[PBEsol ΔSCF on r2SCAN geometries] monoclinic ZrO2 (space group P21/c), C on O's site next to Nb on Zr's site, charge +3, on the O site with 3 Zr at 2.05 to 2.16 Å, atom: Nb with 6 O at 1.96 to 2.29 Å and 1 C at 2.03 Å, part of the defect (remark: such values missed their lab check, which had only other elements): core-level Nb 3d binding-energy shift (relative to Nb on Zr's site at charge +1) = -0.48 eV
[rev-vdW-DF2] O/ZrSi2(021) (Si-terminated surface), axes c < a < b, the most weakly bound atom of an adsorbed layer of 9.8 O atoms/nm² (6 per cell), with the others left on the surface, most stable site: height of O above the clean surface's top atoms = 0.84 Å, distance from O to the nearest Si = 1.74 Å, distance from O to the nearest other O of the layer = 2.61 Å, Bader charge of O = -1.55 e
[r²SCAN] rhombohedral perovskite lanthanum aluminate, magnesium atom occupying an aluminum lattice site next to a silicon atom occupying an aluminum lattice site, charge 0, C1 symmetry, local vibrational mode: the only one, mostly of atoms other than the defect's Si (remark: may lie within the host's longitudinal optical band): share of the mode's kinetic energy (on an O 1.75 Å from the defect's Si) = 0.22, share of the mode's kinetic energy (on a nearby O, the highest in share of 4 such) = 0.09, share of the mode's kinetic energy (on a nearby O, the 2nd highest in share of 4 such) = 0.08, share of the mode's kinetic energy (on a nearby O, the 3rd highest in share of 4 such) = 0.08, share of the mode's kinetic energy (on the defect's Si) = 0.07, share of the mode's kinetic energy (on a nearby O, the 4th highest in share of 4 such) = 0.07
[rev-vdW-DF2//r2SCAN+rVV10] Cu2O(111), initially unterminated, after 0.8 O/nm² were exchanged for 2 Cl each, 1.24 nm^2 surface supercell (remark: a rebuilt layer, which a real surface needn't reach; its electronic state is in doubt): shift of the vacuum level from the unmodified surface (against the potential deep in the slab) = 0.28 eV